copper manganese arsenide (space group Pnma) by DFT-PBE => average volume per atom 15 A^3/atom